DFT results

[PET-MAD-S 1.6 (machine-learned potential)] TiTa2Ge2 (P4/mbm): single-crystal elastic constant C44 = 104.3 GPa, Poisson's ratio (Hill) = 0.242, longitudinal sound speed in the polycrystalline material = 5.029 km s⁻¹, shear sound speed (polycrystalline) = 2.935 km s⁻¹, θ_D^el = 382.8 K
[DFT-LDA] monoclinic Sc4SbS4 (#12) (remark: doubtful: it includes the strain energy of another functional's geometry): E_form = -1.88 eV atom⁻¹
[GGA-PBEsol] Mn2ZrWO8 (Cmmm), (010) surface, 7.0 Å film (remark: not the ground state): ionization potential = 6.17 eV
[HSE06 hybrid DFT] tetragonal MoCs2Cl4I2 (#139), neutral vacancy on the Cs sublattice (VCs), 36 atoms per supercell, pure elements as reference (remark: doubtful: it includes the strain energy of another functional's geometry): E_f = 4.71 eV
[RS-DDH] monoclinic ZrSe2Br2 (#12), Te atom occupying a Br lattice site (TeBr), sublattice concentration 1/12: calculated largest energy gap near the Fermi level = 1.554 eV, calculated gap between the highest occupied and lowest unoccupied levels = 1.554 eV, net spin magnetization integrated over the cell = 1 μB, largest on-site spin moment = 0.541 μB
[TASK] 8H-silicon carbide (#186), Fe atom occupying a Si lattice site (FeSi) (site 1 of 4), doped with 3.12% iron: calculated largest energy gap near the Fermi level = 0.827 eV, calculated gap between the highest occupied and lowest unoccupied levels = 0.827 eV; vs expt.: undoped SiC (8H, P63mc): band gap 2.86 eV (indirect, exciton gap)
[HSE06 hybrid DFT] yttrium disilicide (YSi2), (10-11)-oriented slab, thickness ~8 Å, Ge replacing the outermost Si atoms: calculated bandgap energy = 0.00 eV
[r2SCAN meta-GGA] rhombohedral Al2Ga4InAs7 (#160), neutral Al antisite on the As site (AlAs) (site 1 of 7), simulation box of 42 atoms: mean outward displacement of first-shell atoms from the defect site = 0.015 angstrom, displacement d_max of the most displaced host atom = 0.068 angstrom
[r2SCAN meta-GGA] orthorhombic Ga5In3P8 (#38), neutral vacancy on the Ga sublattice (VGa) (site 2 of 3), simulation box of 32 atoms: calculated largest energy gap near the Fermi level = 1.348 eV, calculated gap between the highest occupied and lowest unoccupied levels = 0.000 eV
[r2SCAN meta-GGA] Zr5CaN6, (010)-oriented slab, parent-cubic {110} orientation, thickness of about 15 Å, with replacement of the outermost nitrogen by carbon: work function = 3.72 eV
[r2SCAN meta-GGA] orthorhombic MgBa3Ge2 (#72), (010) facet, 7.7 Å thick layer: calculated bandgap energy = 0.17 eV
[vdW-DF2] monoclinic titanium trisulfide (TiS3) (#11), Ge atom occupying a S lattice site (GeS) (site 2 of 3), sublattice concentration 1/24 (remark: doubtful: it includes the strain energy of another functional's geometry): substitution energy = 1.27 eV
[GGA-PBEsol] orthorhombic InAgCa2 (#51): average volume per atom = 25.7 Å³ per atom
[HSE06 hybrid DFT] In4AlN3P2 (R3m), (11-20) surface, 7.3 Å film: ionization potential = 5.51 eV
[HSE06 hybrid DFT] orthorhombic Al3La3Si (#44), (010) facet, 11.0 Å thick layer: calculated bandgap energy = 0.00 eV
[HSE06 hybrid DFT] HfZr2Ag (P4/mmm), (110) surface, 8.9 Å film: DOS within ~0.2 eV of E_F = 0.856 states/eV per atom
[r2SCAN meta-GGA] Ta4Mo3 (R-3m), (0001) surface, 6.5 Å film: work function = 3.76 eV
[r2SCAN meta-GGA] orthorhombic SnIn2Ag5 (#47), neutral vacancy on the Ag sublattice (VAg) (site 3 of 4), 32 atoms per supercell, pure elements as reference: E_f = 0.34 eV
[r2SCAN meta-GGA] TlI3 (Pnma), (010) surface, 9.3 Å film: γ_surf = 0.07 J/m2
[PET-MAD-S 1.6 (machine-learned potential)] triclinic RhIr2S8 (#2): shear sound speed (polycrystalline) = 3.296 km s⁻¹, θ_D^el = 424.6 K
[PBEsol+DMFT] C54 titanium disilicide, (110) facet, 4.1 Å thick layer: largest persistent d-electron local moment in the paramagnet = 0.186 μB, largest equal-time local magnetic moment of any d shell = 1.637 μB, ratio of the quasiparticle effective mass to the band mass = 1.188
[r2SCAN meta-GGA] monoclinic AuK2AsS4 (#11), neutral vacancy on the K sublattice (VK) (6-fold site), 32 atoms per supercell, pure elements as reference: E_f = 3.83 eV
[HSE06 hybrid DFT] monoclinic AgNaRbSb (#11): calculated largest energy gap near the Fermi level = 1.083 eV, calculated gap between the highest occupied and lowest unoccupied levels = 1.083 eV
[HSE06 hybrid DFT] Ag2TeS (Cmc21), (110) surface, 4.1 Å film: ionization potential = 5.83 eV